DFT results

| formula | case | functional | remark | result |
|---|---|---|---|---|
| reaction Rh(C2H4)2(Cp)* → Rh(cyclo[CCHCHCHCH])(C2H4)2* + H* on Rh(111) | - | harmonic transition-state theory on optB88-vdW//rev-vdW-DF2 | the same calculation in rev-vdW-DF2 missed its lab check on barriers | log₁₀ of the forward rate constant kf (s⁻¹) at 200 °C 7.7; log₁₀ of the forward rate constant kf (s⁻¹) at 300 °C 8.7; log₁₀ of the forward rate constant kf (s⁻¹) at 400 °C 9.3; log10 of the backward rate constant in site⁻¹ s⁻¹ at 300 °C and unit coverages -6.3; log10 γ at 300 °C, γ = reaction probability per gas-surface collision 0.0 |
| hydroxylated monoclinic HfO2(-111), with 2.3 terminal OH and 2.3 bridging OH per nm² | Si atom (in Cl5Si2; bonded to 3 Cl and Si, and to O of the surface) of reacted Si2Cl6 (split into Cl5Si2 (on Hf and O) and Cl (on Hf)), coverage 0.76 per nm² | HSE06 ΔSCF on r2SCAN+rVV10 geometries | not checked against measurements; other products may be lower | ΔEB(Si 2p3/2) relative to Si coordinated by 3 Cl and one Si in Si2Cl6 gas -1.59 eV |
| NH3* dissociation to NH2* and H* on the Ir(111) surface with 1.2 preadsorbed EtCp ligands per nm² | periodic surface cell of 1.61 square nanometres | rev-vdW-DF2 | this method missed its lab check on clean surfaces' barriers; any barrier to entering the layer is left out | apparent activation barrier, referenced to the gas-phase reactant 0.16 eV |
| amorphous SiO2 with 4.1 OH per 100 Å² of surface | full inhibitor layer of butyl(dimethylamino)dimethylsilane (bound by SiMe2(nBu)(NMe2) + H* → SiC6H15* + C2H7N), 1.45 nm² surface unit cell, packing density 2.1 molecules/nm² | r2SCAN+rVV10 | one patch of a glass that a learned potential made; the slab has a lower form | diameter of the largest gap after removing the most weakly bound molecule 5.6 Å; van der Waals surface coverage 0.86; maximum gap diameter, d_max 1.8 Å; mean height of the topmost atoms of the molecules above the surface 4.3 Å |